Computed values

hydroxylated monoclinic ZrO2(-111) with 4.5 bridging OH nm⁻², reaction [C2H3O2]* + MoCl5 → Cl* + [C2H3O2]MoCl4* at a full inhibitor layer of acetic acid (bound by AcOH + OH* → C2H3O2* + H2O; 4.5 per nm²), simulation cell cross-section 1.33 nm² by r2SCAN+rVV10 (remark: an unconfirmed saddle; other bonds change too) => Bader charge of the reacting Zr atom at the transition state 2.67 e, Bader charge of the reacting O atom at the transition state -1.17 e, Bader charge of the reacting Mo atom at the transition state 2.25 e, Bader charge of the reacting Cl atom at the transition state -0.64 e
β-ZrF4(-111), ligand transfer F* + Hacac → acac* + HF, which hands acac to a top Zr atom (originally bonded to 6 F), 1.80 nm² cell by r2SCAN+rVV10 => Bader charge of the reacting Zr atom at the transition state 2.89 e, Bader charge of the reacting F atom at the transition state -0.72 e, Bader charge of the reacting H atom at the transition state 0.69 e